Mg₃Ir (P6₃/mmc), r2SCAN structure
functional: PBEsol + Boltzmann transport with a constant mean free path
remark: the same calculation in r2SCAN missed its lab check
initial slope dρ_H/dB of the ordinary Hall resistivity for B ∥ a at 295 K (negative if electron-like): 1.03 ×10⁻¹⁰ m³/C
295 K low-field ordinary Hall coefficient (B along c, electrons negative, holes positive): 0.753 ×10⁻¹⁰ m³/C
direction-averaged initial slope dρ_H/dB of the ordinary Hall resistivity at 295 K (negative if electron-like): 0.939 ×10⁻¹⁰ m³/C

Zr₅Sb₃P (P6₃/mcm), r2SCAN structure
functional: PBEsol + Boltzmann transport with a constant mean free path
remark: the same calculation in r2SCAN missed its lab check
initial slope dρ_H/dB of the ordinary Hall resistivity for B ∥ a at 295 K (negative if electron-like): -4.66 ×10⁻¹⁰ m³/C
295 K low-field ordinary Hall coefficient (B along c, electrons negative, holes positive): -10.4 ×10⁻¹⁰ m³/C
direction-averaged initial slope dρ_H/dB of the ordinary Hall resistivity at 295 K (negative if electron-like): -6.57 ×10⁻¹⁰ m³/C

ScRuSi (P-62m), r2SCAN structure
functional: r2SCAN + Boltzmann transport with a constant mean free path
remark: this method missed its lab check; the mean Hall coefficient's sign depends on the scattering that is assumed; so anisotropic that a polycrystal's value can lie far from the mean
initial slope dρ_H/dB of the ordinary Hall resistivity for B ∥ a at 295 K (negative if electron-like): -1.76 ×10⁻¹⁰ m³/C
295 K low-field ordinary Hall coefficient (B along c, electrons negative, holes positive): -21.0 ×10⁻¹⁰ m³/C
direction-averaged initial slope dρ_H/dB of the ordinary Hall resistivity at 295 K (negative if electron-like): -8.17 ×10⁻¹⁰ m³/C

Hf₃AlN (Cmcm), r2SCAN structure, axes a < c < b
functional: PBEsol + Boltzmann transport with a constant relaxation time
remark: the same calculation in r2SCAN missed its lab check on Hall coefficients for a constant mean free path; so anisotropic that a polycrystal's value can lie far from the mean
initial slope dρ_H/dB of the ordinary Hall resistivity for B ∥ a at 295 K (negative if electron-like): 11.2 ×10⁻¹⁰ m³/C
ordinary low-field Hall coefficient RH for B ∥ b at 295 K (negative for electrons): 0.692 ×10⁻¹⁰ m³/C
295 K low-field ordinary Hall coefficient (B along c, electrons negative, holes positive): -3.00 ×10⁻¹⁰ m³/C
direction-averaged initial slope dρ_H/dB of the ordinary Hall resistivity at 295 K (negative if electron-like): 2.96 ×10⁻¹⁰ m³/C